{"formula": "hydroxylated monoclinic HfO2(-111), with 2.3 terminal OH and 2.3 bridging OH per nm²", "case": "surface Hf atom (bonded to 6 O, and to N of the adsorbate; 1.5 Å below the adsorbate-free surface's top heavy atom; one of 2 alike) beside the adsorbed product of the step O-H* + W(NtBu)2(NMe2)2 → O-W(NtBu)2(NMe2)* + HNMe2, coverage 0.76 per nm²", "xc": "PBEsol ΔSCF on r2SCAN+rVV10 geometries", "remark": "its lab check passed, but had no case like this; its calibration, in a metal, may not carry over; the product may have lower forms; less sure for a transition metal in a compound", "BE(Hf 4f7/2) relative to E_vac of the surface prior to adsorption (single-line experimental calibration) [eV]": 20.98}